Computed values

With PBE0-D3(BJ), we obtain for the gas-phase reaction ZnCl(NHEt) → ZnCl + NHEt a Zn-N internuclear distance to the outgoing ligand in the undissociated reactant of 1.794 angstrom, a sum of Wiberg-Mayer bond orders to the leaving ligand of 0.57, a compliance-based force constant of the bond that breaks of 305 N/m, a q_Bader(leaving ligand) in the reactant of -0.49 e and an electronic dissociation energy to unrelaxed fragments of 311 kJ mol⁻¹.